First-principles data

intermediate of the gas-phase ligand exchange Cu(iPr-amd) + AlCl3 → CuCl + Al(iPr-amd)Cl2, singlet, with both the old and the new bonds; iPr-amd: N,N'-diisopropylacetamidinate by ωB97M-V//ωB97X-D3(BJ) (remark: not checked against measurements) => H − H(separated reactants) at 298 K -289.4 kJ/mol
reactant complex of the gas-phase ligand exchange Al(CH3CH(CH3)O)(CH3)2 + BH3 → AlH(CH3)2 + BH2OCH(CH3)2, singlet state by ωB97M-V//ωB97X-D3(BJ) (remark: not checked against measurements) => H − H(separated reactants) at 298 K -122.5 kJ/mol
reactant complex (RC) for the ligand-exchange reaction Al(CH3)2Cl + BH3 → AlH(CH3)Cl + BH2CH3 in the gas phase, singlet state by PW6B95-D3(BJ)//ωB97X-D3(BJ) (remark: not checked against measurements) => H − H(separated reactants) at 298 K -90.7 kJ/mol
the product complex of the gas-phase ligand exchange NbF5 + Al(CH3)2Cl → NbClF4 + Al(CH3)2F, singlet by PBE0-D3(BJ)//ωB97X-D3(BJ) (remark: not checked against measurements) => H − H(separated reactants) at 298 K -121.8 kJ/mol
pre-reactive complex in the gas-phase insertion reaction of WCl5 with SiH2 to give W(SiH2Cl)Cl4, spin doublet by PW6B95-D3(BJ)//ωB97X-D3(BJ) (remark: not checked against measurements; strong spin-orbit coupling is left out) => H − H(separated reactants) at 298 K -131.9 kJ/mol
product complex for the gas-phase protonolysis reaction MoF5 + HCl → MoClF4 + HF, spin doublet by ωB97M-V//ωB97X-D3(BJ) (remark: not checked against measurements) => H − H(separated reactants) at 298 K -25.1 kJ/mol
reactant complex of the gas-phase ligand exchange Rh(acac)(cod) + BH3 → RhH(cod) + BH2OC(CH3)(CHC(CH3)(O)), singlet; acac: acetylacetonate, cod: 1,5-cyclooctadiene by PW6B95-D3(BJ)//ωB97X-D3(BJ) (remark: not checked against measurements) => H − H(separated reactants) at 298 K -71.3 kJ/mol
reactant complex (RC) for the ligand-exchange reaction RuCl2(CO)3 + BH3 → RuHCl(CO)3 + BH2Cl in the gas phase, singlet state by ωB97M-V//ωB97X-D3(BJ) (remark: not checked against measurements) => H − H(separated reactants) at 298 K -56.0 kJ/mol
entrance-channel complex of the gas-phase InF3 + HCl → InClF2 + HF protolysis, singlet state by ωB97M-V//ωB97X-D3(BJ) (remark: not checked against measurements) => H − H(separated reactants) at 298 K -48.8 kJ/mol
reactant complex of the gas-phase oxidative addition Ru(PhEt) + CH3CH2I → Ru(C2H5)(PhEt)I, triplet; PhEt: ethylbenzene by PW6B95-D3(BJ)//ωB97X-D3(BJ) (ωB97X-V for some structures) (remark: not checked against measurements) => H − H(separated reactants) at 298 K -91.4 kJ/mol
reactant complex of the gas-phase protolysis Rh(CH2CHCHCH2)Cp + HCOOH → Rh(CH2CHCHCH2)(HCOO) + CpH, singlet state by ωB97M-V//ωB97X-D3(BJ) (remark: not checked against measurements) => H − H(separated reactants) at 298 K -34.8 kJ/mol
entrance-channel complex of the gas-phase InF3 + HI → InF2I + HF protolysis, singlet state by PBE0-D3(BJ)//ωB97X-D3(BJ) (remark: not checked against measurements) => H − H(separated reactants) at 298 K -49.7 kJ/mol
product complex of the vapor-phase ligand redistribution SiCl4 + Al(CH3)3 → SiCl3CH3 + Al(CH3)2Cl, singlet state by PBE0-D3(BJ)//ωB97X-D3(BJ) (remark: not checked against measurements) => H − H(separated reactants) at 298 K -135.9 kJ/mol
the product complex of the gas-phase abstraction WOCl4 + SiH3 → WOCl3 + SiH3Cl, doublet by ωB97M-V//ωB97X-D3(BJ) (remark: not checked against measurements; strong spin-orbit coupling is left out) => H − H(separated reactants) at 298 K -228.7 kJ/mol
ligand-transfer intermediate in the gas-phase reaction CuCl + AlH(CH3)2 → CuH + Al(CH3)2Cl, spin singlet, original and newly formed bonds coexisting by r2SCAN-D4//ωB97X-D3(BJ) (remark: not checked against measurements) => H − H(separated reactants) at 298 K -201.8 kJ/mol
product complex of the gas-phase protolysis Ir(Me-amd)(CO)2 + N2H4 → Ir(NH2NH)(CO)2 + HMe-amd, singlet; HMe-amd: N,N'-dimethylacetamidine, Me-amd: N,N'-dimethylacetamidinate by PBE0-D3(BJ)//ωB97X-D3(BJ) (remark: not checked against measurements) => H − H(separated reactants) at 298 K -25.7 kJ/mol
product complex of the gas-phase ligand exchange Ti(CH3)2Cp2 + AlH3 → TiH(CH3)Cp2 + AlH2(CH3), singlet state by PW6B95-D3(BJ)//ωB97X-D3(BJ) (remark: not checked against measurements) => H − H(separated reactants) at 298 K -125.8 kJ/mol
product complex for the gas-phase protonolysis reaction Ni(CH2CHCH2)2 + HCl → Ni(CH2CHCH2)Cl + CH3CHCH2, singlet state by PW6B95-D3(BJ)//ωB97X-D3(BJ) (remark: not checked against measurements) => H − H(separated reactants) at 298 K -107.7 kJ/mol
an intermediate of the gas-phase ligand exchange Ga(C2H5)3 + AlH3 → GaH(C2H5)2 + AlH2(C2H5), singlet, with both the old and the new bonds by ωB97M-V//ωB97X-D3(BJ) (remark: not checked against measurements) => H − H(separated reactants) at 298 K -100.6 kJ/mol
product complex of the gas-phase ligand exchange Ni(acac)2 + AlH3 → NiH(acac) + AlH2(acac), triplet; acac: acetylacetonate by ωB97M-V//ωB97X-D3(BJ) (remark: not checked against measurements; a ground state's spin is unsure) => H − H(separated reactants) at 298 K -179.1 kJ/mol
the product complex of the gas-phase ligand exchange Ru(C2H5)Cp(CO)2 + AlH(CH3)2 → RuHCp(CO)2 + Al(C2H5)(CH3)2, singlet by PW6B95-D3(BJ)//ωB97X-D3(BJ) (remark: not checked against measurements) => H − H(separated reactants) at 298 K -110.0 kJ/mol
reactant complex of the gas-phase oxidative addition MoCp(CO)(NO) + CH3OH → MoH(CH3O)Cp(CO)(NO), singlet state by PBE0-D3(BJ)//ωB97X-D3(BJ) (ωB97X-V for some structures) (remark: not checked against measurements) => H − H(separated reactants) at 298 K -103.1 kJ/mol
complex formed between WCl5 and SiH(NH2)3 in the gas phase before they react to yield WHCl4 and SiCl(NH2)3, doublet; second reactant: a molecular model of a hydride on nitride; surface modeled: silicon nitride by PBE0-D3(BJ)//ωB97X-D3(BJ) (remark: not checked against measurements; strong spin-orbit coupling is left out) => H − H(separated reactants) at 298 K -118.3 kJ/mol
the product complex of the gas-phase abstraction RhF6 + CH3 → RhF5 + CH3F, triplet by r2SCAN-D4//ωB97X-D3(BJ) (remark: not checked against measurements) => H − H(separated reactants) at 298 K -279.1 kJ/mol
reactant complex of the gas-phase protolysis SiH3N(CH3)2 + HCOOH → SiH2(N(CH3)2)(OCHO) + H2, singlet state by PW6B95-D3(BJ)//ωB97X-D3(BJ) (remark: not checked against measurements) => H − H(separated reactants) at 298 K -31.6 kJ/mol
reactant complex (RC) for the ligand-exchange reaction RhF6 + SiH2Cl2 → RhClF5 + SiH2ClF in the gas phase, S = 3/2 by PBE0-D3(BJ)//ωB97X-D3(BJ) (remark: not checked against measurements) => H − H(separated reactants) at 298 K -73.8 kJ/mol
pre-reactive complex in the gas-phase insertion reaction of CuCl with SiCl2 to give Cu(SiCl3), singlet state by PBE0-D3(BJ)//ωB97X-D3(BJ) (remark: not checked against measurements) => H − H(separated reactants) at 298 K -158.2 kJ/mol
pre-reaction complex for the gas-phase reaction Si(OCH3)3(CH2CH2CH3) + SiH3NHSiH3 → Si(OCH3)2(N(SiH3)2)(CH2CH2CH3) + CH3OH, singlet; second reactant: a molecular model of an imide bridge; surface modeled: silicon nitride by PW6B95-D3(BJ)//ωB97X-D3(BJ) (remark: not checked against measurements) => H − H(separated reactants) at 298 K -30.0 kJ/mol
entrance-channel complex of the gas-phase GaF3 + CH3OH → Ga(CH3O)F2 + HF protolysis, singlet state by PW6B95-D3(BJ)//ωB97X-D3(BJ) (remark: not checked against measurements) => H − H(separated reactants) at 298 K -115.2 kJ/mol
intermediate of the gas-phase silylation Ir(acac)(CO)2 + Si2H6 → Ir(SiH3)(CO)2 + SiH3OC(CH3)(CHC(CH3)(O)), singlet, whose only reacting bonds are the old Ir-O and the new Ir-Si; acac: acetylacetonate by PW6B95-D3(BJ)//ωB97X-D3(BJ) (remark: not checked against measurements) => H − H(separated reactants) at 298 K -56.2 kJ/mol
reactant-side complex (gas-phase oxidative addition, RhCl(CO)2 + NH3 → RhH(NH2)Cl(CO)2), singlet state by PW6B95-D3(BJ)//ωB97X-D3(BJ) (remark: not checked against measurements) => H − H(separated reactants) at 298 K -146.7 kJ/mol
ligand-transfer intermediate in the gas-phase reaction Ga(CH3)3 + BH3 → GaH(CH3)2 + BH2CH3, spin singlet, original and newly formed bonds coexisting by PBE0-D3(BJ)//ωB97X-D3(BJ) (remark: not checked against measurements) => H − H(separated reactants) at 298 K -127.2 kJ/mol